Simulation summary

α-quartz SiO2 [P3221], oxygen divacancy (Va_O–Va_O), charge +1, spin 1/2, about C1 symmetry, nucleus: Si with 4 O at 1.58 to 1.81 Å, part of the defect, 4.85 Å from the atom with the most spin
functional: PBEsol on HSE06 geometries
remark: this charge is never the stable one; the isotropic part lacks core polarization
isotropic ²⁹Si hyperfine parameter A_iso: 0.13 MHz
anisotropic part b of the silicon-29 hyperfine interaction (where A∥ = a + 2b): -0.16 MHz

a 4-atom Mo cluster on bare monoclinic HfO2(-111), lowest form found, unreacted with the surface
functional: HSE06+D3(BJ)//r2SCAN+rVV10
remark: the same calculation in r2SCAN+rVV10 missed its lab check; rests on an intact structure that is metastable against reacting with the surface; the program warned about an electronic state
energy per atom to break the cluster up completely into isolated adatoms on the surface: 2.00 eV

In-Zn-O in the amorphous phase (In:Zn at. ratio 1:5), Zn atom (with a share of the trapped electrons; neighbours O at 1.95 and 2.03 Å; H at 1.78 Å; nearest metal Zn at 2.42 Å; 1.78 Å from the defect) at an O vacancy holding one H (charge -1; as H on metal; the missing O was bonded to 4 Zn; nearest metals Zn at 1.8 Å, Zn at 1.9 Å, Zn at 2.2 Å, Zn at 2.8 Å and Zn at 3.4 Å)
functional: HSE06 ΔSCF on r2SCAN geometries
remark: not checked against measurements; a learned potential made the glass; it may ionize in a larger cell; metals trap two of the electrons, and in HSE06 such forms are almost never as stable as charge +1; without the cell's charged background, about 0.2 eV higher per unit of positive charge
XPS chemical shift ΔE_b of the Zn 2p level relative to its mean in the defect-free film: 0.60 eV

polar orthorhombic ZrO2 (S.G. 29, Pca21), 3.12% O site vacancies, uncompensated, (001) film, biaxial misfit strain -2%, Zr32O62 computational cell, one domain, axis 1 longest, P defined relative to fluorite and pointing along axis 3
functional: PBEsol
remark: not checked against measurements
e33 piezoelectric coefficient: -1.33 C/m2
e31 piezoelectric coefficient: -0.78 C/m2
e32 piezoelectric coefficient: -1.81 C/m2
e15 piezoelectric coefficient: -0.06 C/m2
e24 piezoelectric coefficient: 0.90 C/m2